## the gas-phase dissociation CuH(acac)⁺ (rearranged) → CuH + acac⁺ (rearranged), acac: acetylacetonato
ωB97M-V//ωB97X-D3(BJ) results
remark: not checked against measurements
reaction energy for dissociation at 0 K: 4.49 eV

## CHCHCHC on Ir(111)
rev-vdW-DF2 results
Bader charge on the adsorbate (net): -0.54 e
work function change upon adsorption at one adsorbate per 1.03 nm²: -0.65 eV
top harmonic vibrational frequency of the adsorbed species: 3016 cm⁻¹

## W(110) (Im-3m), assuming the surface does not reconstruct
r2SCAN+rVV10 on rescaled PBEsol geometries results
remark: not checked against measurements
surface energy γ: 3.87 J/m2
experiment: W (bcc, Im-3m): mean surface energy = 2.8 J/m²

## AsH3 on CH3-terminated Si(111), all top-layer Si dangling bonds capped by CH3, molecularly adsorbed at 0.87 per nm²
RPBE-D3//r2SCAN+rVV10 results
remark: not checked against measurements
E_ad (negative values indicate attraction to the surface): -0.16 eV

## OH-terminated amorphous HfO2 (6.7 OH nm⁻²), Si atom (bonded to 3 C and Cl) of intact adsorbed SiMe3Cl, θ = 0.84 nm⁻²
HSE06 ΔSCF on r2SCAN+rVV10 geometries results
remark: its lab check passed, but had no case like this; one small patch, and a learned potential made the glass
BE(Si 2p3/2) relative to E_vac of the surface prior to adsorption (single-line experimental calibration): 106.27 eV

## (10-10)-plane 180° domain wall of wz-Al0.083In0.917N, zigzag inversion domain boundary (IDB*), single random configuration of 216 sites
r2SCAN on r2SCAN+rVV10 geometries results
remark: not checked against measurements
domain wall formation energy per unit area: 231 mJ/m²
average activation energy per unit wall area for moving a flat domain wall by one step: 409 mJ/m²

## W-for-S substitution in a freestanding 2H-phase MoS2 monolayer
hybrid DFT (HSE06) results
remark: such sites, shapes and spins missed their lab check
total spin magnetization for charge state 0: 2 μB
shortest W–Mo bond length, charge state 0: 2.50 Å
Bader partial charge on the W atom, cell charge 0: 0.59 e
total spin magnetization for charge state -1: 3 μB
shortest W–Mo bond length, charge state -1: 2.68 Å
Bader partial charge on the W atom, cell charge -1: 0.47 e

## slab model of the orthorhombic Pca21 Hf0.5Zr0.5O2 (101) surface (free-standing, 8 cation layers), c-axis polarization, alternating hafnium and zirconium planes, uncovered surfaces
r2SCAN+rVV10 results
remark: not checked against measurements
polar displacement ratio u_mid/u_bulk (mid-film component along u_bulk): 56 %
absolute in-plane polar displacement of the cations with respect to the anions at mid-film: 0.170 Å
relative cation–anion displacement at the centre of the film (positive for cations shifted towards the positive surface): 0.061 Å

## a shorted capacitor of polar (Pca21) Hf0.5Zr0.5O2 (001) between Ti-ended TiN(111) electrodes, 8 cation planes thick, ordered alloy, rock-salt TiN strained to fit the film, abrupt single-domain model, polarization counted from cubic fluorite, with 1 O removed for each outermost cation at its top interface, polarized toward the top interface
r2SCAN+rVV10 results
remark: not checked against measurements; a band edge is near the Fermi level in r2SCAN+rVV10, so carriers may spill into the film
normal component of the electric field within the film (negative if directed against the polarisation): -3.8 MV/cm

## C in place of one Ru atom 4.4 Å below the Ru(10-11) surface, C relaxes off the site
BEEF-vdW on rescaled rev-vdW-DF2 geometries results
remark: the same calculation in rev-vdW-DF2 missed its lab check on pure metals
substitutional incorporation energy (C supplied by gaseous CH4 minus 2 H2, displaced Ru going to crystalline Ru): 4.53 eV

## thermal ALD of WSi2 on Si-terminated tetragonal WSi2(112) from WOCl4, then SiH4, doses: 10 Pa for 2 s then 100 Pa for 10 s, with 5 s purges
a mean-field microkinetic model on optB88-vdW//rev-vdW-DF2 (worse than guessing on published processes) results
remark: this model missed its lab check; some by-products' volatility is assumed; saturation is unsure, as dense layers rebuild the surface; no growth of WSi2, with solid SiO2 favoured; that may be false, as this functional puts deposition too far uphill
net Si growth per cycle at 400 °C: 0.00 atoms/nm²
net W growth per cycle at 400 °C: 0.00 atoms/nm²

## cubic Y2O3 (Ia-3), interstitial Cu, in the growth that favours it most, with chemical potentials relative to the elements of 0 eV for Cu
r2SCAN with HSE06 band edges results
remark: a lower state may be missing; not checked against measurements
energy of formation for net charge +3 with the electron chemical potential at the VBM: -2.55 eV
energy of formation for net charge +2 with the electron chemical potential at the VBM: -1.90 eV
energy of formation for net charge +1 with the electron chemical potential at the VBM: -0.57 eV
ΔH_f (E_F = E_VBM + E_g/2): 2.26 eV

## α-quartz SiO2(0001) with 9.7 geminal silanols per nm², then modified (OH replaced by F: 6.3 per nm²), recoil ejection of SiF2 from the surface, center-of-mass impulse on SiF2 along the outward normal, with its Si atom 1.28 Å below the highest atom and 2 Si-O bonds to the substrate, cell area 1.44 nm², T = 0 K
HSE06 on r2SCAN geometries results
remark: not checked against measurements
E_removal (neutral SiF2 to infinite separation, unrelaxed): 10.23 eV

## perovskite (BaTiO3)_8 containing 1 Ti-site Y and 1 O-site F, zero-stress geometry in P1, lowest-energy atomic arrangement found, axes chosen so that a_pc ≤ b_pc ≤ c_pc
DFT (LDA) results
remark: the same calculation in r2SCAN+rVV10 missed its lab check; the cell is polar, so this may be a frozen ferroelectric's response
soft-mode frequency along the a axis: 148 cm⁻¹
soft-mode frequency along the b axis: 155 cm⁻¹
soft TO mode frequency for E ∥ c: 146 cm⁻¹
relative contribution of the soft mode to the lattice dielectric constant along a: 0.22
ratio of the soft-mode dielectric strength to the ionic permittivity along b: 0.18
soft-mode fraction of the ionic dielectric tensor component ε_ion,cc: 0.18

## wurtzite GaN (P63mc), Se on N's site, charge +1
DFT (r2SCAN) results
smallest eigenvalue of the on-site force-constant matrix of Se: 17.6 eV/Å²
intermediate principal on-site spring constant k_mid of selenium: 17.6 eV/Å²
maximum principal value of the onsite force-constant tensor Φ_ii of the selenium atom: 18.1 eV/Å²

## amorphous form of GaF3, reaction Ga* + F* + HCl(g) → GaCl* + HF(g) at a top Ga atom (originally bonded to 5 F), lateral cell area of 1.39 nm²
RPBE//r2SCAN+rVV10 results
remark: not checked against measurements; one site of one small amorphous model
ligand-uptake reaction energy: -0.33 eV